DFT results

reaction MoCpN(CO)* → MoCp(CO)* + N* on Mo(110) / harmonic transition-state theory on r2SCAN+rVV10//rev-vdW-DF2 (remark: the same calculation in rev-vdW-DF2 missed its lab check on barriers; close to its periodic image, so may depend on the cell's size) / common logarithm of the rate constant of the back reaction in s⁻¹ per site, at 300 °C and unit coverages 9.2